H2O adsorbed on hydroxylated bixbyite Y2O3(111), with 3.1 bridging OH per nm², coverage 0.52 per nm², intact; r2SCAN+rVV10 (remark: at best metastable, as a reacted form is lower in r2SCAN+rVV10; a bond of the surface opens); shortest bond from adsorbate O to surface Y: 2.41 Å; shortest hydrogen bond (O-H···O, from the adsorbate's H to the acceptor): 1.56 Å; largest change in O-H bond length on adsorption: 0.062 Å